First-principles data

Calculations on an atomically thin sheet of VYS<sub>6</sub> (space group Pm) (2 layers) with rVV10 yield a N(E) within ~0.2 eV of E<sub>F</sub> of 0.312 states/eV per atom.

Calculations on the Ni<sub>4</sub>ReMo (100) surface (space group C2/m) (11.5 Å film) with DFT-PBE yield an average nearest-neighbor distance ⟨d<sub>NN</sub>⟩ of 2.522 angstrom, a film thickness (nucleus to nucleus) of 10.04 angstrom and a shortest interatomic distance of 2.498 angstrom.

With DFT (LDA), we obtain for the TaLuO<sub>4</sub> (010) surface (space group Pc) (10.1 Å film) an IP of 7.6 eV.

As measured, ScCuO2 (phase not stated) has an optical gap of 3.3 eV. Calculations on hexagonal delafossite ScCuO<sub>2</sub> with DFT-PBE yield a calculated max. energy gap near E<sub>F</sub> of 2.383 eV and a calculated HOMO-LUMO gap of 2.383 eV.

Calculations on the CaN<sub>2</sub> (100) surface (space group I4/mmm) (3.5 Å film) with DFT (r2SCAN) yield a N(E) within ~0.2 eV of E<sub>F</sub> of 0.474 states/eV per atom.

Calculations on SnGe<sub>4</sub>SiN<sub>8</sub> (space group C2/m) with MACE-MPA-0 (machine-learned potential) yield a modulus of rigidity (Hill average) of 135.7 GPa, a VRH Young's modulus of 330.6 GPa, a Hill-averaged Poisson ratio of 0.218 and an empirically predicted hardness H<sub>V</sub> of 20.49 GPa.

With DFT (r2SCAN), we obtain for MgCaTe<sub>4</sub> (space group P2<sub>1</sub>/c) a density ρ of 4.858 g/cm³, an average nearest-neighbor distance ⟨d<sub>NN</sub>⟩ of 2.869 angstrom, a lattice parameter a of 7.352 angstrom, a length of lattice vector b of 7.304 angstrom, a c-axis length of 7.319 angstrom and an interaxial angle β in the conventional cell of 91.35 °.

Calculations on HfSn2SSe5 (space group Cm) with SevenNet-l3i5+D3(BJ) (machine-learned potential) yield a cell volume per atom of 25 Å³ per atom.

As measured, ZrSi2 (Cmcm) has a work function of 3.95 eV. Calculations on the C49 ZrSi<sub>2</sub> (001) surface (9.2 Å film) with AM05 yield a work function Φ of 4.1 eV.

With DFT (r2SCAN), we obtain for the vacancy-ordered double perovskite PdRb<sub>2</sub>Cl<sub>6</sub> (111) surface (5.7 Å film) a surface energy of 0.1 J/m2.

With DFT (LDA), we obtain for an atomically thin sheet of GaIn<sub>2</sub>Al<sub>3</sub>Te<sub>2</sub>Se<sub>4</sub> (remark: doubtful) an IP of 6.0 eV.

Calculations on an atomically thin sheet of W<sub>2</sub>NbS<sub>4</sub>Se<sub>2</sub> (space group Cm) (2 layers) with DFT (LDA) yield a calculated E<sub>g</sub> of 0.0 eV.

With DFT-PBEsol, we obtain for a neutral N monovacancy (V<sub>N</sub>) (next to 3 Si) in Ge<sub>3</sub>Si<sub>3</sub>N<sub>8</sub> (space group R3) (28-atom cell, from the pure elements) a formation energy E<sub>f</sub> of 5.2 eV.

With PBE+D3(BJ), we obtain for an atomically thin sheet of FeS (space group P4/nmm) (3 layers) (remark: doubtful) an average nearest-neighbor distance ⟨d<sub>NN</sub>⟩ of 2.170 angstrom, a thickness t measured between outermost atomic centres of 12.32 angstrom and an average spacing between adjacent layers of 4.923 angstrom.

Calculations on Ti<sub>3</sub>Hf<sub>3</sub>C<sub>2</sub>N<sub>4</sub> (space group Cm) with DFT (r2SCAN) yield a lattice parameter a of 10.41 angstrom, a length of lattice vector b of 3.134 angstrom and a c-axis length of 8.886 angstrom.

With r2SCAN+rVV10, we obtain for the TiGeO<sub>4</sub> (010) surface (space group Cmmm) (9.6 Å film) a CBM depth below vacuum of 6.7 eV.

With PBE+D3(BJ), we obtain for an atomically thin sheet of WNbS<sub>3</sub>Se (space group Cm) (2 layers) a cleavage energy of 0.6 J/m2.

Experiment gives the (001) surface of Ag (Fm-3m) a work function of 4.64 eV (fcc, single crystal, (001) face). Calculations on the Ag (001) surface (10.1 Å film) with rev-vdW-DF2 yield a work function Φ of 4.5 eV.

Calculations on Se incorporated on the Br sublattice (Se<sub>Br</sub>) in Cs<sub>4</sub>Cl<sub>3</sub>Br (space group Pmmm) (1 in 4) with DFT (LDA) yield a lattice parameter a of 3.997 angstrom, a length of lattice vector b of 5.708 angstrom, a c-axis length of 11.41 angstrom, a ⟨d⟩ from the doped site to its 8 NNs of 3.531 angstrom and a ΔV<sub>atom</sub>/V<sub>atom</sub> of 0.046 %.

With DFT-PBE, we obtain for the L10 PtPd (101) surface (4.6 Å film) a N(E) within ~0.2 eV of E<sub>F</sub> of 2.183 states/eV per atom.

With DFT-PBEsol, we obtain for a neutral Cu interstitial in PbCl2 (space group Fm-3m) (24-atom cell) a net spin magnetisation per cell of 1 μB and a max. atomic spin moment m<sub>s</sub> of 0.119 μB.

With DFT-PBEsol, we obtain for the (11-20) surface of AlBNAs (space group R3m) (6.5 Å film) an average nearest-neighbor distance ⟨d<sub>NN</sub>⟩ of 1.718 angstrom, a film thickness (nucleus to nucleus) of 5.608 angstrom and a shortest interatomic distance of 1.419 angstrom.

Calculations on a (11-20)-oriented surface of indium gallium aluminum antimonide (In2GaAlSb4) (space group P3m1) (film thickness 4.5 Å) with DFT-PBEsol yield an average nearest-neighbor distance ⟨d<sub>NN</sub>⟩ of 2.671 angstrom, a film thickness (nucleus to nucleus) of 3.046 angstrom and a shortest interatomic distance of 2.597 angstrom.

Calculations on CsBiRe2O8 (space group P-3m1) with DFT-PBEsol yield a formation enthalpy of -1.5 eV atom⁻¹.